Calculated properties

When a C atom (bonded to H, N and C; one of 2 alike) of intact adsorbed pyridine on amorphous HfO<sub>2</sub> with 6.7 OH groups/nm² (coverage 0.84 per nm²) is calculated with r2SCAN on r2SCAN+rVV10 geometries (remark: one small patch, and a learned potential made the glass), the Bader charge on C in the ground state is 0.53 e, the net Bader charge of the core-ionized carbon atom, core-hole charge included is -0.71 e, the adsorbate Bader electron gain in the core-hole state (overstates charge transfer) is 0.15 and the initial-state ΔBE(C 1s) range across like atoms (max − min) is 0.10 eV.
We ran r2SCAN on r2SCAN+rVV10 geometries on a C atom (in C2CoNO3; bonded to O and Co, and to 2 Ru and Al of the surface) of reacted Co(CO)3(NO) (split into C2CoNO3 (on Al and Ru) and CO (on Ru)) on bare RuAl(110) (coverage 1.00 per nm²) (remark: other products may be lower) and found that its Bader charge on C in the ground state is 0.41 e, its net Bader charge of the core-ionized carbon atom, core-hole charge included is -0.28 e and its adsorbate Bader electron gain in the core-hole state (overstates charge transfer) is 1.07.
We ran RPBE on interstitial carbon (C<sub>i</sub>) diffusion in cubic Co (space group Fm-3m, No. 225) (ferromagnetic, at the highest saddle for diffusion in three dimensions, C next to 6 Co) and found that its q<sub>Bader</sub>(C) is -0.84 e, its C Bader volume is 7.9 Å^3, its C site moment, m(C) is 0.09 μB and its defect-induced change in the total magnetic moment is -3.1 μB.
When a C atom (bonded to 5 Ti at 2.06 to 2.10 Å and 1 Al at 2.07 Å; bonded to the added Al; 1.9 Å into the electrode from the electrode's outer plane) at Al on Ti's site (in the electrode's outer plane) in a stack of amorphous HfO<sub>2</sub> sandwiched between Ti<sub>3</sub>AlC(001) electrodes is calculated with DFT (r2SCAN) (remark: one small model of the interface; the stack's own moments are left out), the Bader charge on C in the ground state is -2.56 e.
When a C atom (bonded to 2 H, C and N; one of 2 alike) of intact adsorbed trimethyl(pyrrolidino)silane on dried amorphous SiO2, with strained, exposed Si and 1.4 free OH per nm² (coverage 0.69 per nm²) is calculated with r2SCAN on r2SCAN+rVV10 geometries (remark: one small patch, and a learned potential made the glass; the surface is metastable, as it has a lower form), the Bader charge on C in the ground state is 0.27 e, the net Bader charge of the core-ionized carbon atom, core-hole charge included is -0.79 e, the adsorbate Bader electron gain in the core-hole state (overstates charge transfer) is 0.09 and the initial-state ΔBE(C 1s) range across like atoms (max − min) is 0.19 eV.
When a C atom (bonded to 3 H and Si; one of 2 alike) of intact adsorbed SiMe2(NMe2)2 on bare (111)-oriented rhodium surface (coverage 1.01 per nm²) is calculated with r2SCAN on r2SCAN+rVV10 geometries (remark: the hole is probably overscreened in this small cell), the net Bader charge of the core-ionized carbon atom, core-hole charge included is -1.45 e and the adsorbate Bader electron gain in the core-hole state (overstates charge transfer) is 0.46.
We ran DFT (r2SCAN) on a substitutional carbon impurity at the oxygen site next to hydrogen in an interstitial position in monoclinic HfZrO<sub>4</sub> (space group Pc, No. 7) (polar orthorhombic phase, Hf and Zr in alternate (001) planes, charge -3, on the O site with 2 Hf at 2.13 to 2.25 Å and 2 Zr at 2.13 to 2.26 Å, atom: C with 2 Zr at 2.09 to 2.12 Å, 2 Hf at 2.10 to 2.15 Å and 3 O at 2.67 to 2.71 Å, part of the defect) and found that its ground-state Bader charge of C is -1.79 e.
When a C atom (bonded to 2 H and 2 C; C-C 1.52 Å; one of 3 alike) of intact adsorbed HexSH on Mo(110)-(2×1)-O (θ = 1/2, 3-fold hollow sites) (coverage 0.89 per nm²) is calculated with r2SCAN on r2SCAN+rVV10 geometries (remark: at best metastable, as a reacted form is lower), the Bader charge on C in the ground state is 0.10 e and the initial-state ΔBE(C 1s) range across like atoms (max − min) is 0.22 eV.
We ran r2SCAN on r2SCAN+rVV10 geometries on a C atom (in C6H5CoO; bonded to H, 2 C and Co; one of 5 alike) of reacted CoCp(CO)2 (split into C6H5CoO (on W) and CO (on W)) on bare (110)-oriented tungsten surface (coverage 0.88 per nm²) (remark: other products may be lower) and found that its Bader charge on C in the ground state is -0.07 e, its net Bader charge of the core-ionized carbon atom, core-hole charge included is -1.23 e, its adsorbate Bader electron gain in the core-hole state (overstates charge transfer) is 0.82 and its initial-state ΔBE(C 1s) range across like atoms (max − min) is 0.25 eV.
When a C atom (bonded to 3 H and Si; one of 3 alike) of intact adsorbed SiMe3(NMe2) on bare Si(100), with buckled dimers (p(2×2)) (coverage 0.85 per nm²) is calculated with r2SCAN on r2SCAN+rVV10 geometries, the Bader charge on C in the ground state is -0.74 e, the net Bader charge of the core-ionized carbon atom, core-hole charge included is -1.44 e, the adsorbate Bader electron gain in the core-hole state (overstates charge transfer) is 0.14 and the initial-state ΔBE(C 1s) range across like atoms (max − min) is 0.24 eV.
We ran r2SCAN on r2SCAN+rVV10 geometries on a C atom (bonded to 3 H and O) of intact adsorbed SiMe3(OMe) on CoSi<sub>2</sub>(111) (bare, Si-Co-Si termination) (coverage 0.91 per nm²) and found that its Bader charge on C in the ground state is 0.38 e, its net Bader charge of the core-ionized carbon atom, core-hole charge included is -0.67 e and its adsorbate Bader electron gain in the core-hole state (overstates charge transfer) is 0.40.
When a C atom (in CH5GaN; bonded to 3 H and Ga) of the adsorbed product of the step N-GaMe2* + NH3 → N-GaMe(NH2)* + CH4 (earlier: GaMe3 binds at N-H and loses Me as CH4) on (0001)-oriented β-Si<sub>3</sub>N<sub>4</sub> with surface concentrations of 6.0 × 10¹⁴ NH<sub>2</sub>/cm² and 6.0 × 10¹⁴ NH/cm² (coverage 0.67 per nm²) is calculated with r2SCAN on r2SCAN+rVV10 geometries (remark: the product may have lower forms), the Bader charge on C in the ground state is -0.37 e, the net Bader charge of the core-ionized carbon atom, core-hole charge included is -1.21 e and the adsorbate Bader electron gain in the core-hole state (overstates charge transfer) is 0.20.